First-principles data

Q: What does AM05 give for tetragonal TlNbO3 (space group P4mm, tetragonal) (remark: doubtful: the result may owe much to the strain of another method's geometry)?
A: The computed direct band gap is 2.693 eV.

Q: What does PET-MAD-S 1.6 (machine-learned potential) give for Si3GeC6 (space group Cm) (+0.75% biaxial strain in the (100) plane)?
A: The softest optical mode frequency at q = 0 (negative if unstable) is 182.3 cm-1.

Q: What does optB88-vdW give for rhombohedral Ti7VC4 (space group R3m, rhombohedral)?
A: The V/N is 13.0 Å^3/atom.

Q: What does r2SCAN meta-GGA give for AuCuZn4 (space group C2/m)?
A: The e-ph coupling constant is 0.372 and the electron MFP at room temperature is 16.27 nm.

Q: What does GFN1-xTB (tight binding) give for Pb3CdTe4 (space group Pmmm) (+1% biaxial strain in the (001) plane) (remark: without LO-TO splitting)?
A: The highest Γ-point phonon frequency is 156 cm-1.

Task: estimate the r2SCAN meta-GGA result for orthorhombic Ta2NbWRu2 (space group Cmmm, orthorhombic).
Answer: V/N 16.1 Å^3/atom

Q: What does DFT (PBEsol) give for trigonal Sc2SSeH2 (space group P-3m1, trigonal) (remark: without LO-TO splitting)?
A: The highest Γ-point phonon frequency is 1172 cm-1.

Task: estimate the HSE06 hybrid DFT result for tetragonal TiNbMoCu5 (space group P4/mmm, tetragonal).
Answer: V/N 13.6 Å^3/atom

Q: What does r2SCAN meta-GGA give for rhombohedral CaZrN2 (space group R-3m, rhombohedral) (+1% biaxial strain in the (0001) plane, other dimensions held)?
A: The mean nearest-neighbor separation is 2.333 angstrom, the minimum distance from Ca to its nearest neighbors is 2.513 angstrom and the longest Ca–X distance (X = first-shell neighbor) is 2.513 angstrom.

Q: What does HSE03 give for hexagonal YbHgSn (space group P6_3mc, hexagonal) (+2% biaxial strain in the (0001) plane)?
A: The V/N is 27.3 Å^3/atom.

Q: What does DFT (PBEsol) give for LaY4Au (space group P4/mmm)?
A: The softest optical mode frequency at q = 0 (negative if unstable) is 49.05 cm-1, the 300 K lattice-scattering resistivity in the basal plane is 67.19 μΩ·cm, the ρ_ph(300 K) along c is 96.89 μΩ·cm, the e-ph coupling constant is 0.663 and the electron MFP at room temperature is 1.955 nm.

Task: estimate the r2SCAN+rVV10 result for rhombohedral Sc2SeTe2 (space group R-3m, rhombohedral).
Answer: softest optical mode frequency at q = 0 (negative if unstable) 54.65 cm-1